First-principles data

DFT-r2SCAN gives TaNi12Si3 (space group P4/mmm) an electrons per atom (filled shells, Ta 5d) of 4.1, a band centre from the Fermi level (filled shells, Ta 5d) of -4.08 eV, an electrons per atom (filled shells, Ni 3d) of 8.9, a band centre from the Fermi level (filled shells, Ni 3d) of -2.43 eV, an electrons per atom (filled shells, Si 3p) of 3.0 and a band centre from the Fermi level (filled shells, Si 3p) of -5.24 eV.
DFT-r2SCAN predicts that CoRhGa2 (space group P4/mmm) has an electrons per atom (filled shells, Ga 4p) of 2.2 and a band centre from the Fermi level (filled shells, Ga 4p) of -4.71 eV.
r2SCAN+rVV10 predicts that Rb2LiTlTe2 (space group Ibam) has an electrons per atom (filled shells, Rb 4p) of 6.0, a band centre from the valence band top (filled shells, Rb 4p) of -11.85 eV, an electrons per atom (filled shells, Tl 6s) of 1.9, a band centre from the valence band top (filled shells, Tl 6s) of -5.18 eV, an electrons per atom (filled shells, Tl 6p) of 1.3 and an electrons per atom (filled shells, Te 5s) of 1.8.
r2SCAN+rVV10 predicts that Ca2Zn2I (space group P6_3/mmc) has an electrons per atom (filled shells, Zn 3d) of 10, a band centre from the Fermi level (filled shells, Zn 3d) of -7.26 eV, an electrons per atom (filled shells, I 5p) of 5.7 and a band centre from the Fermi level (filled shells, I 5p) of -5.00 eV.
r2SCAN+rVV10 predicts that Cs2PbCd2Te4 (space group C2/m) has an electrons per atom (filled shells, Cs 5p) of 6.0, a band centre from the valence band top (filled shells, Cs 5p) of -8.72 eV, an electrons per atom (filled shells, Pb 6s) of 2.0, a band centre from the valence band top (filled shells, Pb 6s) of -7.22 eV, an electrons per atom (filled shells, Pb 6p) of 1.8 and an electrons per atom (filled shells, Cd 4d) of 10.
r2SCAN+U gives Zn3Fe2Al4O12 (space group C2/m) an electrons per atom (filled shells, Zn 3d) of 9.9, a band centre from the valence band top (filled shells, Zn 3d) of -4.52 eV, an electrons per atom (filled shells, Fe 3d) of 5.6, a band centre from the valence band top (filled shells, Fe 3d) of -5.80 eV, an electrons per atom (filled shells, Al 3p) of 0.6 and a band centre from the valence band top (filled shells, Al 3p) of -4.37 eV.
r2SCAN+rVV10 predicts that Rb3Np2ZrSe6 (space group C2/m) has an electrons per atom (filled shells, Se 4p) of 4.8 and a band centre from the Fermi level (filled shells, Se 4p) of -3.62 eV.
DFT-r2SCAN gives Hf2Ni2Ir4B (space group I4/mmm) an electrons per atom (filled shells, B 2p) of 2.7 and a band centre from the Fermi level (filled shells, B 2p) of -5.59 eV.
r2SCAN+rVV10 gives Sr2LaIr (space group Amm2) an electrons per atom (filled shells, La 5d) of 2.4, a band centre from the Fermi level (filled shells, La 5d) of -2.09 eV, an electrons per atom (filled shells, La 4f) of 0.2, a band centre from the Fermi level (filled shells, La 4f) of -1.74 eV, an electrons per atom (filled shells, Ir 5d) of 8.3 and a band centre from the Fermi level (filled shells, Ir 5d) of -2.13 eV.
DFT-r2SCAN predicts that MgMn3Pt12 (space group P4/mmm) has an electrons per atom (filled shells, Mn 3d) of 5.5, a band centre from the Fermi level (filled shells, Mn 3d) of -2.85 eV, an electrons per atom (filled shells, Pt 5d) of 9.0 and a band centre from the Fermi level (filled shells, Pt 5d) of -3.44 eV.
DFT-r2SCAN gives Heusler YAu2In an electrons per atom (filled shells, Y 4d) of 2.3, a band centre from the Fermi level (filled shells, Y 4d) of -2.95 eV, an electrons per atom (filled shells, Au 5d) of 9.6, a band centre from the Fermi level (filled shells, Au 5d) of -4.84 eV, an electrons per atom (filled shells, In 5s) of 1.3 and a band centre from the Fermi level (filled shells, In 5s) of -5.92 eV.
DFT-r2SCAN gives BaCuZnSi2 (space group I-4m2) an electrons per atom (filled shells, Si 3p) of 3.6 and a band centre from the Fermi level (filled shells, Si 3p) of -2.64 eV.
r2SCAN+U predicts that Na4CuTeO6 (space group C2/c) has an electrons per atom (filled shells, O 2p) of 5.2 and a band centre from the valence band top (filled shells, O 2p) of -2.40 eV.
DFT-r2SCAN gives HfNiRuGa (space group F-43m) an electrons per atom (filled shells, Hf 5d) of 3.0, a band centre from the Fermi level (filled shells, Hf 5d) of -3.20 eV, an electrons per atom (filled shells, Ni 3d) of 8.8, a band centre from the Fermi level (filled shells, Ni 3d) of -2.60 eV, an electrons per atom (filled shells, Ru 4d) of 7.5 and a band centre from the Fermi level (filled shells, Ru 4d) of -2.64 eV.
DFT-r2SCAN gives Gd3WB7 (space group Cmcm) an electrons per atom (filled shells, B 2p) of 2.4 and a band centre from the Fermi level (filled shells, B 2p) of -3.71 eV.
DFT-r2SCAN gives LaNi2SnSb (space group P4/nmm) an electrons per atom (filled shells, Sb 5p) of 3.6 and a band centre from the Fermi level (filled shells, Sb 5p) of -3.61 eV.
DFT-r2SCAN gives MnGa (space group I41/amd) an electrons per atom (filled shells, Mn 3d) of 5.7, a band centre from the Fermi level (filled shells, Mn 3d) of -2.50 eV, an electrons per atom (filled shells, Ga 4s) of 1.2, a band centre from the Fermi level (filled shells, Ga 4s) of -6.86 eV, an electrons per atom (filled shells, Ga 4p) of 2.5 and a band centre from the Fermi level (filled shells, Ga 4p) of -3.74 eV.
r2SCAN+rVV10 gives C12H11BrN2O (space group P-1) an electrons per atom (filled shells, C 2p) of 2.7, a band centre from the valence band top (filled shells, C 2p) of -4.90 eV, an electrons per atom (filled shells, H 1s) of 0.7, a band centre from the valence band top (filled shells, H 1s) of -5.36 eV, an electrons per atom (filled shells, O 2p) of 4.7 and a band centre from the valence band top (filled shells, O 2p) of -2.75 eV.
DFT-r2SCAN gives UV2Al20 (space group Fd-3m) an electrons per atom (filled shells, U 6d) of 3.2, a band centre from the Fermi level (filled shells, U 6d) of -3.48 eV, an electrons per atom (filled shells, U 5f) of 3.2, a band centre from the Fermi level (filled shells, U 5f) of -0.65 eV, an electrons per atom (filled shells, V 3d) of 4.3 and a band centre from the Fermi level (filled shells, V 3d) of -2.14 eV.
DFT-r2SCAN gives EuYCuSeS2 (space group Cmcm) an electrons per atom (filled shells, Eu 5d) of 1.4, an electrons per atom (filled shells, Eu 4f) of 6.9, a band centre from the valence band top (filled shells, Eu 4f) of -0.10 eV, an electrons per atom (filled shells, Y 4d) of 1.9, an electrons per atom (filled shells, Cu 3d) of 9.7 and a band centre from the valence band top (filled shells, Cu 3d) of -3.18 eV.
r2SCAN+U predicts that LaCr3Ti4O12 (space group Im-3) has an electrons per atom (filled shells, Ti 3d) of 1.9, a band centre from the Fermi level (filled shells, Ti 3d) of -5.78 eV, an electrons per atom (filled shells, O 2p) of 5.0 and a band centre from the Fermi level (filled shells, O 2p) of -5.50 eV.
r2SCAN+U predicts that K2TlNi3F12 (space group R-3m) has an electrons per atom (filled shells, K 3p) of 6.0, a band centre from the Fermi level (filled shells, K 3p) of -11.67 eV, an electrons per atom (filled shells, Tl 6s) of 0.7, a band centre from the Fermi level (filled shells, Tl 6s) of -6.12 eV, an electrons per atom (filled shells, Tl 6p) of 0.5 and a band centre from the Fermi level (filled shells, Tl 6p) of -4.05 eV.
r2SCAN+rVV10 predicts that C8H40N4O16P4 (space group P2_1/c) has an electrons per atom (filled shells, O 2p) of 5.0, a band centre from the valence band top (filled shells, O 2p) of -2.50 eV, an electrons per atom (filled shells, N 2p) of 3.5 and a band centre from the valence band top (filled shells, N 2p) of -6.11 eV.
DFT-r2SCAN gives Er2Nb3Ge4 (space group Pnma) an electrons per atom (filled shells, Ge 4p) of 2.9 and a band centre from the Fermi level (filled shells, Ge 4p) of -3.00 eV.
DFT-r2SCAN predicts that NbMn4Fe (space group F-43m) has an electrons per atom (filled shells, Nb 4d) of 4.5, a band centre from the Fermi level (filled shells, Nb 4d) of -2.23 eV, an electrons per atom (filled shells, Mn 3d) of 5.8, a band centre from the Fermi level (filled shells, Mn 3d) of -2.33 eV, an electrons per atom (filled shells, Fe 3d) of 6.5 and a band centre from the Fermi level (filled shells, Fe 3d) of -3.25 eV.
DFT-r2SCAN predicts that NbNi12Si3 (space group P4/mmm) has an electrons per atom (filled shells, Nb 4d) of 4.4, a band centre from the Fermi level (filled shells, Nb 4d) of -3.98 eV, an electrons per atom (filled shells, Ni 3d) of 8.9, a band centre from the Fermi level (filled shells, Ni 3d) of -2.42 eV, an electrons per atom (filled shells, Si 3p) of 3.0 and a band centre from the Fermi level (filled shells, Si 3p) of -5.25 eV.
r2SCAN+rVV10 predicts that (NH4)2Pd(C2O4)2·2H2O (space group P2_1/c) has an electrons per atom (filled shells, C 2p) of 1.9, a band centre from the valence band top (filled shells, C 2p) of -6.97 eV, an electrons per atom (filled shells, O 2p) of 4.7 and a band centre from the valence band top (filled shells, O 2p) of -3.98 eV.
r2SCAN+rVV10 predicts that MgGaAlTe4 (space group I-4) has an electrons per atom (filled shells, Ga 4s) of 1.1, a band centre from the valence band top (filled shells, Ga 4s) of -6.70 eV, an electrons per atom (filled shells, Ga 4p) of 1.9, an electrons per atom (filled shells, Al 3p) of 1.8, an electrons per atom (filled shells, Te 5s) of 1.7 and a band centre from the valence band top (filled shells, Te 5s) of -10.59 eV.
DFT-r2SCAN gives La4ZnSn8 (space group Pmm2) an electrons per atom (filled shells, Sn 5s) of 1.4, a band centre from the Fermi level (filled shells, Sn 5s) of -7.04 eV, an electrons per atom (filled shells, Sn 5p) of 2.7 and a band centre from the Fermi level (filled shells, Sn 5p) of -2.23 eV.
DFT-r2SCAN gives HfZr2Ga9 (space group P4/mmm) an electrons per atom (filled shells, Hf 5d) of 3.3, a band centre from the Fermi level (filled shells, Hf 5d) of -3.24 eV, an electrons per atom (filled shells, Zr 4d) of 3.3, a band centre from the Fermi level (filled shells, Zr 4d) of -3.01 eV, an electrons per atom (filled shells, Ga 4s) of 1.1 and a band centre from the Fermi level (filled shells, Ga 4s) of -6.85 eV.
DFT-r2SCAN predicts that Ba3Pd7B2 (space group R-3m) has an electrons per atom (filled shells, Ba 5p) of 5.9, a band centre from the Fermi level (filled shells, Ba 5p) of -13.90 eV, an electrons per atom (filled shells, Pd 4d) of 9.3, a band centre from the Fermi level (filled shells, Pd 4d) of -3.25 eV, an electrons per atom (filled shells, B 2p) of 2.5 and a band centre from the Fermi level (filled shells, B 2p) of -4.17 eV.
DFT-r2SCAN gives Ba12MgIn7 (space group R-3) an electrons per atom (filled shells, Ba 5p) of 6.0, a band centre from the Fermi level (filled shells, Ba 5p) of -14.54 eV, an electrons per atom (filled shells, In 5s) of 1.6, a band centre from the Fermi level (filled shells, In 5s) of -4.97 eV, an electrons per atom (filled shells, In 5p) of 3.1 and a band centre from the Fermi level (filled shells, In 5p) of -1.13 eV.